Calculated properties

Q: What does r²SCAN+U give for β-Cu2As2O7?
A: The number of electrons in occupied 2p states per O atom is 5.0 and the occupied O 2p band center relative to the valence band maximum is -3.19 eV.